Relaxed structures from a DFT study of interstitial H at the Sb core of the 30° Shockley partial in AlSb (F-43m)

They can include metastable forms and reference structures, such as a clean host or a free molecule. Learned potentials proposed many of the starting structures, and made any amorphous part.

The defect in the dipole's cell (Al288HSb288, charge -1), relaxed in r2SCAN:
577
Lattice="23.3494 -21.4254 1.0394 22.1577 21.4254 -0.9375 0 0 17.4789" pbc="T T T"
Sb 13.613 10.253 -0.403
Al 16.158 11.134 -0.265
Al 31.303 11.181 -0.326
Sb 18.731 6.681 -0.214
Sb 26.318 6.679 -0.178
Al 21.263 7.566 -0.176
Al 28.832 7.575 -0.237
Sb 21.236 10.242 -0.19
Sb 28.801 10.248 -0.239
Al 23.764 11.133 -0.184
Sb 16.183 13.814 -0.234
Al 18.725 14.699 -0.155
Al 26.296 14.707 -0.176
Al 18.802 4.006 -0.143
Al 26.391 4.006 -0.119
Sb 23.772 13.809 -0.144
Sb 18.789 17.373 -0.062
Sb 26.342 17.382 -0.092
Al 24.012 0.438 0.035
Al 21.329 18.279 -0.033
Sb 13.912 -0.462 0.131
Al 16.423 0.432 0.063
Al 14.075 -3.137 0.293
Al 29.27 -3.115 0.251
Sb 31.911 -7.559 0.418
Sb 34.464 -3.909 0.415
Al 11.63 -6.65 0.51
Al 34.444 -6.613 0.521
Sb 11.566 -3.971 0.52
Sb 9.134 -7.586 0.649
H 11.776 3.269 0.686
Al 6.712 -3.147 0.778
Al 37.024 -3.065 0.911
Sb 6.908 -0.465 0.922
Al 4.409 0.45 1.026
Sb 44.87 -0.465 1.177
Al 42.381 0.448 1.238
Sb 4.622 3.129 1.314
Sb 37.188 -0.406 1.368
Al 7.174 4.023 1.39
Sb 7.228 6.7 1.484
Al 37.577 4.08 1.617
Sb 37.62 6.741 1.655
Al 9.768 7.555 1.699
Sb 35.069 3.261 1.809
Al 32.588 7.633 1.803
Sb 32.568 10.293 1.83
Al 12.344 11.173 1.759
Sb 14.911 6.693 1.869
Sb 30.096 6.687 1.938
Sb 17.434 10.251 1.935
Al 15.1 4.027 1.984
Al 30.161 4.011 2.003
Sb 22.532 6.675 2.016
Al 17.456 7.575 1.958
Al 25.053 7.565 2.007
Sb 25.02 10.237 1.998
Al 19.971 11.135 1.992
Al 27.539 11.13 1.956
Sb 19.985 13.811 2.032
Sb 27.533 13.8 1.998
Al 22.516 14.704 2.05
Sb 32.739 -0.452 2.117
Sb 20.082 3.113 2.064
Sb 27.656 3.111 2.069
Al 22.604 4.001 2.078
Sb 22.572 17.38 2.141
Al 25.103 18.289 2.115
Sb 17.733 -0.458 2.243
Sb 25.308 -0.458 2.217
Al 20.236 0.441 2.217
Al 27.816 0.439 2.179
Sb 12.643 2.925 2.239
Sb 20.395 -18.298 2.396
Al 22.916 -17.393 2.36
Sb 22.989 -14.716 2.441
Al 22.991 -6.689 2.447
Sb 22.932 -4.015 2.372
Al 17.859 -3.132 2.39
Al 25.451 -3.128 2.378
Al 12.633 0.216 2.39
Al 17.972 -13.804 2.504
Al 25.516 -13.821 2.452
Sb 17.978 -11.135 2.53
Sb 25.545 -11.144 2.481
Al 28.077 -10.26 2.527
Al 20.494 -10.248 2.482
Sb 20.472 -7.576 2.463
Sb 28.072 -7.583 2.497
Al 15.413 -6.697 2.535
Sb 15.356 -4.027 2.473
Sb 30.564 -4.01 2.477
Al 33.09 -3.075 2.53
Al 12.928 -10.252 2.647
Al 30.604 -6.687 2.578
Al 35.051 0.723 2.617
Sb 33.165 -11.175 2.683
Sb 12.902 -7.585 2.659
Sb 35.716 -7.555 2.739
Al 10.392 -3.125 2.817
Al 7.887 -6.726 2.863
Sb 7.904 -4.069 2.948
Al 38.266 -6.7 2.98
Sb 38.322 -4.022 3.071
Al 40.886 -3.145 3.171
Sb 3.117 -0.45 3.199
Al 8.13 0.428 3.159
Al 0.613 0.452 3.277
Sb 41.138 -0.476 3.403
Al 38.645 0.398 3.506
Sb 10.469 -0.609 3.612
Sb 8.44 3.093 3.577
Sb 38.799 3.098 3.749
Sb 11.064 6.633 3.912
Al 36.363 7.627 3.851
Al 10.977 3.94 4.048
Al 33.868 4.187 4.003
Sb 33.827 6.825 3.994
Al 13.607 7.554 4.037
Sb 13.611 10.249 3.97
Al 31.309 11.14 4.042
Al 28.834 7.57 4.129
Sb 28.797 10.239 4.129
Al 16.153 11.137 4.109
Sb 16.175 13.821 4.14
Sb 16.311 3.09 4.218
Sb 31.427 3.111 4.174
Al 18.829 4.006 4.246
Al 26.388 4 4.247
Sb 18.732 6.68 4.159
Sb 26.32 6.673 4.189
Al 21.263 7.566 4.194
Sb 21.235 10.24 4.179
Al 23.762 11.131 4.186
Sb 23.767 13.806 4.226
Al 18.718 14.701 4.219
Al 26.289 14.703 4.196
Al 31.522 0.415 4.327
Sb 23.878 3.108 4.272
Sb 18.775 17.377 4.319
Sb 26.329 17.378 4.283
Al 21.316 18.283 4.338
Sb 21.532 -0.454 4.402
Sb 29.024 -0.459 4.408
Al 16.516 0.413 4.45
Al 24.037 0.437 4.388
Sb 24.165 -18.293 4.535
Al 26.705 -17.393 4.546
Al 21.655 -3.126 4.544
Al 19.141 -17.401 4.597
Sb 26.778 -14.714 4.635
Al 21.73 -13.824 4.633
Sb 24.26 -7.581 4.64
Al 19.204 -6.691 4.646
Sb 19.146 -4.019 4.573
Sb 26.733 -4.023 4.585
Al 29.257 -3.121 4.627
Sb 14.044 -0.523 4.569
Sb 19.213 -14.722 4.671
Al 29.316 -13.826 4.71
Sb 21.751 -11.147 4.663
Sb 29.356 -11.142 4.727
Al 16.716 -10.251 4.723
Al 24.274 -10.256 4.662
Sb 16.693 -7.584 4.707
Al 26.788 -6.697 4.668
Al 14.119 -3.193 4.697
Sb 14.205 -11.141 4.806
Al 31.896 -10.251 4.846
Sb 31.914 -7.556 4.788
Sb 34.48 -3.907 4.779
Al 11.671 -6.781 4.905
Al 34.449 -6.613 4.888
Sb 11.643 -4.137 4.93
Sb 9.142 -7.626 5.022
Al 6.688 -3.132 5.156
Al 35.106 0.723 5.231
Al 37.062 -3.099 5.259
Sb 6.813 -0.445 5.321
Al 4.337 0.461 5.423
Sb 44.834 -0.458 5.548
Al 42.331 0.447 5.631
Sb 37.416 -0.473 5.715
Sb 4.61 3.135 5.692
Al 7.171 4.011 5.765
Al 37.601 4.084 5.949
Sb 7.235 6.693 5.863
Sb 37.626 6.743 6.012
Sb 35.111 3.238 6.132
Al 9.782 7.554 6.067
Al 12.341 11.175 6.129
Sb 12.404 3.007 6.219
Sb 14.9 6.652 6.24
Al 32.58 7.63 6.21
Sb 32.568 10.284 6.219
Al 14.943 3.966 6.337
Al 30.15 4.01 6.341
Sb 30.089 6.684 6.309
Al 17.44 7.554 6.328
Sb 17.426 10.234 6.302
Al 27.536 11.118 6.326
Sb 20.107 3.112 6.446
Sb 27.647 3.109 6.438
Sb 22.535 6.675 6.385
Al 25.055 7.561 6.374
Sb 25.017 10.232 6.367
Al 19.963 11.123 6.361
Sb 19.98 13.799 6.398
Sb 27.523 13.785 6.367
Al 22.509 14.696 6.418
Sb 32.956 -0.391 6.472
Al 22.62 4.003 6.454
Sb 22.558 17.371 6.507
Al 25.082 18.283 6.485
Sb 17.817 -0.468 6.62
Sb 25.278 -0.462 6.601
Al 20.299 0.442 6.589
Al 27.774 0.437 6.577
Al 22.907 -17.393 6.73
Sb 22.928 -4.017 6.743
Al 25.446 -3.131 6.749
Al 12.634 0.343 6.695
Sb 20.381 -18.298 6.769
Sb 22.984 -14.715 6.811
Al 25.513 -13.819 6.822
Sb 20.471 -7.577 6.833
Al 22.988 -6.69 6.817
Sb 30.588 -3.987 6.842
Al 17.897 -3.143 6.765
Al 17.976 -13.803 6.868
Sb 17.978 -11.135 6.899
Sb 25.545 -11.14 6.85
Al 28.078 -10.253 6.902
Al 20.493 -10.248 6.851
Sb 28.08 -7.572 6.869
Al 15.442 -6.734 6.914
Al 30.614 -6.67 6.946
Sb 15.408 -4.068 6.859
Al 33.12 -3.04 6.887
Al 12.95 -10.326 7.025
Sb 12.954 -7.682 7.038
Sb 33.163 -11.176 7.056
Sb 35.71 -7.553 7.111
Al 7.878 -6.754 7.224
Al 10.403 -3.306 7.168
Sb 7.873 -4.096 7.313
Al 38.257 -6.696 7.361
Sb 38.302 -4.015 7.466
Al 40.862 -3.133 7.55
Sb 3.062 -0.457 7.576
Al 7.989 0.448 7.572
Al 0.583 0.459 7.64
Sb 10.371 -0.691 7.777
Sb 41.045 -0.455 7.808
Al 38.543 0.479 7.958
Sb 8.456 3.089 7.954
Sb 38.776 3.154 8.134
Al 36.371 7.589 8.229
Al 11.049 3.898 8.322
Al 33.865 4.056 8.349
Sb 11.064 6.607 8.276
Sb 13.609 10.244 8.336
Sb 33.853 6.724 8.356
Al 13.599 7.547 8.394
Al 31.3 11.149 8.413
Sb 16.281 3.1 8.544
Sb 31.389 3.134 8.535
Sb 18.733 6.679 8.526
Al 28.83 7.561 8.503
Sb 21.232 10.238 8.549
Sb 28.796 10.231 8.5
Al 16.151 11.128 8.475
Sb 16.178 13.809 8.504
Al 31.603 0.472 8.616
Al 18.804 4.005 8.6
Al 26.395 4.002 8.622
Sb 26.316 6.674 8.561
Al 21.262 7.564 8.563
Al 23.759 11.127 8.556
Sb 23.76 13.802 8.596
Al 18.718 14.695 8.584
Al 26.282 14.696 8.565
Sb 26.31 17.369 8.65
Sb 29.094 -0.449 8.746
Sb 23.886 3.108 8.65
Sb 18.776 17.37 8.676
Al 21.312 18.278 8.705
Sb 14.095 -0.498 8.823
Sb 21.535 -0.457 8.798
Al 16.556 0.435 8.777
Al 24.032 0.437 8.779
Sb 24.158 -18.289 8.904
Al 26.697 -17.385 8.919
Al 21.663 -3.129 8.923
Al 19.137 -17.391 8.972
Sb 19.207 -14.713 9.045
Sb 26.776 -14.708 9.006
Al 21.726 -13.819 9.004
Sb 21.749 -11.142 9.035
Al 24.273 -10.251 9.031
Sb 24.262 -7.575 9.01
Al 19.209 -6.699 9.025
Al 26.79 -6.689 9.037
Sb 19.158 -4.027 8.958
Sb 26.739 -4.014 8.954
Al 14.139 -3.178 9.034
Al 29.267 -3.115 8.99
Al 29.319 -13.834 9.084
Sb 29.356 -11.148 9.099
Al 16.718 -10.27 9.102
Sb 16.703 -7.602 9.095
Sb 14.211 -11.179 9.199
Al 31.893 -10.252 9.214
Sb 31.909 -7.557 9.158
Al 11.694 -6.869 9.242
Sb 34.463 -3.907 9.154
Al 34.442 -6.611 9.26
Sb 11.708 -4.242 9.254
Sb 9.139 -7.624 9.388
Al 6.664 -3.143 9.523
Al 37.025 -3.063 9.649
Sb 6.716 -0.455 9.725
Al 4.258 0.472 9.797
Sb 44.839 -0.466 9.908
Al 42.358 0.45 9.972
Sb 37.193 -0.403 10.106
Sb 4.602 3.136 10.061
Al 7.181 3.981 10.143
Sb 7.236 6.671 10.236
Al 37.577 4.08 10.363
Sb 37.619 6.741 10.41
Al 9.784 7.542 10.424
Sb 12.444 3.047 10.547
Al 32.587 7.622 10.545
Al 12.34 11.172 10.493
Sb 35.069 3.261 10.551
Sb 14.912 6.674 10.599
Sb 32.571 10.278 10.572
Al 14.966 3.993 10.688
Al 30.161 4.006 10.746
Sb 30.095 6.68 10.68
Al 17.447 7.567 10.695
Al 25.054 7.563 10.746
Sb 17.43 10.244 10.672
Sb 25.018 10.234 10.736
Al 19.964 11.129 10.732
Al 27.538 11.123 10.693
Sb 27.53 13.792 10.731
Sb 10.427 -0.692 10.771
Sb 20.088 3.114 10.804
Sb 27.657 3.109 10.812
Al 22.606 4.003 10.819
Sb 22.533 6.675 10.754
Sb 19.976 13.805 10.771
Al 22.505 14.697 10.79
Sb 32.741 -0.45 10.859
Al 27.816 0.437 10.926
Sb 22.548 17.372 10.88
Al 25.072 18.28 10.854
Sb 17.781 -0.458 10.993
Sb 25.307 -0.458 10.97
Al 12.824 0.407 10.971
Al 20.27 0.445 10.966
Sb 20.382 -18.296 11.134
Al 22.9 -17.387 11.097
Sb 22.934 -4.015 11.122
Al 17.89 -3.132 11.133
Al 25.453 -3.128 11.122
Sb 22.982 -14.711 11.18
Al 17.972 -13.807 11.249
Al 25.508 -13.816 11.19
Sb 25.54 -11.14 11.22
Al 20.493 -10.249 11.227
Sb 20.473 -7.576 11.214
Sb 28.07 -7.579 11.238
Al 22.991 -6.689 11.192
Sb 15.397 -4.045 11.22
Sb 30.563 -4.007 11.217
Sb 17.978 -11.138 11.282
Al 28.073 -10.257 11.269
Al 15.434 -6.716 11.28
Al 30.601 -6.683 11.316
Al 33.089 -3.074 11.27
Sb 33.163 -11.183 11.42
Al 12.95 -10.319 11.404
Sb 12.95 -7.672 11.424
Al 10.427 -3.299 11.393
Al 35.055 0.722 11.358
Sb 35.713 -7.556 11.477
Al 7.885 -6.739 11.592
Al 38.263 -6.701 11.719
Sb 7.894 -4.078 11.667
Sb 38.32 -4.022 11.811
Al 40.883 -3.145 11.913
Al 8.173 0.379 11.866
Sb 3.013 -0.462 11.953
Al 0.539 0.459 12.025
Sb 41.139 -0.477 12.149
Al 38.645 0.396 12.251
Sb 8.5 3.042 12.312
Sb 38.797 3.096 12.495
Al 11.069 3.904 12.646
Sb 11.072 6.613 12.637
Al 36.364 7.629 12.613
Al 33.87 4.188 12.747
Sb 33.828 6.827 12.74
Sb 13.612 10.252 12.703
Al 13.605 7.557 12.752
Al 16.153 11.139 12.845
Al 31.311 11.146 12.777
Sb 16.275 3.111 12.909
Sb 31.428 3.112 12.918
Sb 18.734 6.681 12.893
Sb 26.321 6.674 12.929
Al 21.263 7.565 12.932
Al 28.835 7.573 12.869
Sb 21.235 10.239 12.918
Sb 28.8 10.242 12.868
Al 23.761 11.13 12.925
Sb 16.174 13.822 12.879
Al 26.287 14.7 12.93
Sb 23.876 3.109 13.015
Al 18.8 4.007 12.968
Al 26.388 4.001 12.989
Sb 23.765 13.803 12.963
Al 18.717 14.701 12.96
Sb 26.324 17.373 13.007
Al 16.491 0.44 13.145
Al 24.029 0.438 13.142
Al 31.524 0.416 13.07
Sb 18.773 17.377 13.061
Al 21.313 18.281 13.085
Sb 14.014 -0.471 13.219
Sb 21.521 -0.451 13.169
Sb 29.026 -0.458 13.152
Sb 24.143 -18.289 13.271
Al 19.139 -17.401 13.341
Al 26.679 -17.383 13.279
Sb 19.144 -4.013 13.332
Sb 26.734 -4.021 13.329
Al 21.654 -3.123 13.294
Sb 19.212 -14.722 13.416
Sb 26.771 -14.706 13.373
Al 21.728 -13.823 13.376
Al 29.315 -13.832 13.442
Sb 21.751 -11.147 13.408
Al 24.273 -10.255 13.404
Sb 24.261 -7.58 13.384
Al 19.203 -6.686 13.397
Al 26.787 -6.694 13.41
Al 14.114 -3.15 13.387
Al 29.257 -3.12 13.369
Sb 29.355 -11.146 13.464
Al 16.715 -10.246 13.475
Sb 16.691 -7.577 13.469
Sb 31.913 -7.554 13.524
Sb 34.48 -3.908 13.519
Sb 14.205 -11.138 13.591
Al 31.892 -10.248 13.573
Al 11.672 -6.765 13.594
Al 34.448 -6.613 13.626
Sb 11.651 -4.116 13.598
Sb 9.146 -7.619 13.752
Al 6.679 -3.131 13.882
Al 37.062 -3.1 14
Sb 6.779 -0.449 14.019
Al 35.11 0.722 13.973
Al 4.307 0.458 14.114
Sb 44.822 -0.461 14.316
Al 42.323 0.445 14.387
Sb 4.59 3.128 14.408
Sb 37.419 -0.475 14.46
Al 7.155 3.975 14.454
Sb 7.236 6.667 14.587
Al 37.603 4.083 14.697
Sb 37.629 6.742 14.766
Al 9.774 7.565 14.765
Sb 10.284 -0.609 14.942
Sb 12.456 3.032 14.875
Sb 35.113 3.237 14.874
Al 12.342 11.174 14.862
Sb 14.916 6.686 14.961
Sb 30.092 6.693 15.05
Al 32.582 7.646 14.951
Sb 17.434 10.248 15.039
Sb 32.567 10.303 14.961
Al 14.965 4.011 15.052
Al 30.151 4.017 15.082
Sb 22.533 6.675 15.124
Al 17.455 7.571 15.062
Al 25.055 7.564 15.114
Sb 25.021 10.237 15.106
Al 19.97 11.131 15.1
Al 27.54 11.129 15.064
Sb 19.987 13.806 15.138
Sb 27.533 13.799 15.1
Sb 32.96 -0.391 15.214
Sb 20.085 3.115 15.172
Sb 27.648 3.113 15.179
Al 22.606 4.001 15.19
Al 22.517 14.701 15.158
Sb 22.575 17.376 15.246
Al 25.104 18.285 15.221
Sb 25.278 -0.46 15.347
Al 20.233 0.443 15.336
Al 27.774 0.44 15.32
Sb 17.723 -0.447 15.371
Al 12.654 0.367 15.363
Sb 20.379 -18.3 15.512
Al 22.903 -17.393 15.474
Sb 22.927 -4.016 15.49
Al 17.862 -3.122 15.506
Al 25.445 -3.13 15.493
Sb 22.984 -14.715 15.553
Al 17.977 -13.801 15.614
Al 25.511 -13.819 15.562
Sb 17.979 -11.132 15.647
Sb 25.546 -11.14 15.591
Al 28.079 -10.251 15.636
Al 20.494 -10.247 15.596
Sb 20.471 -7.575 15.58
Sb 28.082 -7.571 15.607
Al 22.988 -6.689 15.561
Sb 15.361 -4.017 15.591
Sb 30.59 -3.988 15.583
Al 33.121 -3.041 15.628
Al 15.413 -6.689 15.652
Al 30.616 -6.671 15.685
Sb 33.16 -11.168 15.783
Al 12.929 -10.246 15.782
Sb 12.904 -7.579 15.803
Al 10.381 -3.113 15.754
Sb 35.711 -7.554 15.85
Al 7.886 -6.725 15.953
Sb 7.903 -4.069 16.025
Al 38.259 -6.697 16.1
Sb 38.303 -4.016 16.208
Al 8.197 0.377 16.2
Al 40.864 -3.135 16.294
Sb 3.112 -0.457 16.319
Al 0.621 0.453 16.389
Sb 41.047 -0.458 16.563
Al 38.545 0.475 16.704
Sb 8.395 3.057 16.667
Al 10.874 4.041 16.708
Sb 38.781 3.148 16.876
Sb 11.062 6.681 17.006
Al 36.364 7.616 16.967
Al 33.866 4.063 17.088
Sb 33.853 6.733 17.095
Al 13.626 7.56 17.12
Sb 16.271 3.103 17.267
Sb 31.391 3.137 17.274
Al 31.605 0.475 17.354
Sb 23.879 3.11 17.385
Sb 21.508 -0.454 17.529
Sb 29.099 -0.449 17.483
Sb 24.168 -18.292 17.641
Al 19.141 -17.394 17.716
Al 26.706 -17.391 17.653
Sb 26.779 -14.713 17.743
Al 21.73 -13.821 17.746
Sb 24.266 -7.577 17.749
Sb 19.135 -4.016 17.692
Sb 26.743 -4.015 17.693
Al 21.646 -3.126 17.66
Sb 19.212 -14.716 17.785
Al 29.318 -13.832 17.8
Sb 21.754 -11.145 17.775
Sb 29.357 -11.147 17.83
Al 16.709 -10.25 17.838
Al 24.277 -10.253 17.772
Sb 16.683 -7.58 17.826
Al 19.196 -6.689 17.761
Al 26.793 -6.69 17.776
Sb 14.196 -11.142 17.937
Al 31.894 -10.253 17.95
